Compound  Case  Functional  Remark  Surface energy per unit area (mean of both faces, relative to the crystal and free H2O at 0 K) [J/m2]  ΔE per adsorbed H2O with respect to the clean film (negative when adsorption is favored) [eV]
slab model of the antipolar orthorhombic Pbca HfO2 (201) surface (free-standing, 8 cation layers)  planes indexed using lattice constants 10.0, 5.2, 5.0 Å, after adsorption of 6 H2O on each face of the 74 Å² cell  PBEsol on r2SCAN+rVV10 geometries  the same calculation in r2SCAN+rVV10 missed its lab check  -0.19  -1.387